Relaxed structures from a DFT study of the aqueous oxidation of the Si-H bond of SiH2(GeH3)-H (a cluster model of SiGe) by H2O2 with NH3; 3 further explicit waters, its parts already together, multistep oxidation

They can include metastable forms and fragments. Learned potentials proposed many of the starting structures.

The reactants' complex (1 Ge, 17 H, 1 N, 5 O and 1 Si atoms, singlet), relaxed in B3LYP-D4 in a continuum of water:
25
pbc="F F F"
Ge -1.945 -0.329 -1.188
Si -1.215 1.882 -1.721
H -2.11 2.877 -1.074
O 1.887 -0.089 2.147
O 1.575 0.839 1.087
N -0.708 1.849 1.989
O 1.335 -2.915 -0.921
O 0.356 -2.214 1.532
O 2.097 -0.337 -1.332
H -3.386 -0.539 -1.702
H -1.952 -0.564 0.336
H -1.045 -1.394 -1.843
H 0.173 2.126 -1.258
H -1.268 2.089 -3.192
H 1.334 -0.889 1.915
H -0.662 1.98 3.002
H -1.485 1.209 1.808
H 1.639 -1.997 -1.142
H 1.889 0.11 -0.473
H 0.684 1.258 1.403
H -0.537 -1.87 1.375
H 0.662 -2.529 0.643
H -0.97 2.754 1.59
H 3.052 -0.224 -1.449
H 0.6 -3.083 -1.531

The products' complex (1 Ge, 17 H, 1 N, 5 O and 1 Si atoms, singlet), relaxed in B3LYP-D4 in a continuum of water:
25
pbc="F F F"
Ge 2.488 1.895 1.164
Si 2.387 -0.292 0.174
H 0.126 -3.336 1.04
O -0.005 -0.052 -2.692
O 0.884 -0.662 -0.287
N -1.251 0.728 0.63
O -2.573 -1.632 1.638
O -2.143 1.496 -1.998
O -0.429 -2.823 0.435
H 3.914 2.29 1.623
H 1.573 2.013 2.408
H 2.02 2.996 0.18
H 3.359 -0.301 -0.965
H 2.934 -1.257 1.179
H -0.242 -0.883 -3.131
H -0.364 0.229 0.318
H -1.032 1.46 1.312
H 0.363 -0.32 -1.793
H -1.882 0.021 1.054
H -1.838 -2.147 1.215
H -3.376 -1.905 1.169
H -1.966 2.403 -2.29
H -1.38 0.961 -2.34
H -1.694 1.145 -0.212
H 0.129 -2.028 0.168

An intermediate (1 Ge, 17 H, 1 N, 5 O and 1 Si atoms, singlet), relaxed in B3LYP-D4 in a continuum of water:
25
pbc="F F F"
Ge -1.139 1.983 -1.832
Si -2.316 -0.072 -1.371
H -3.174 -0.187 -0.155
O -0.74 -0.452 -0.2
O -0.813 -1.773 0.411
N 1.923 -0.206 -0.699
O -0.33 1.26 1.881
O 1.386 -2.303 2.053
O 2.297 0.324 2.089
H -0.775 2.052 -3.339
H 0.168 2.298 -1.063
H -2.089 3.183 -1.584
H -1.972 -1.359 -2.056
H -3.458 0.314 -2.342
H 2.06 -0.623 2.225
H 2.263 0.061 0.251
H 0.869 -0.314 -0.631
H -0.394 2.148 1.497
H 1.42 0.774 2.102
H -0.8 -2.371 -0.36
H 0.596 -2.135 1.489
H 1.032 -2.682 2.872
H 2.162 0.523 -1.378
H 2.356 -1.09 -0.985
H -0.534 0.649 1.125
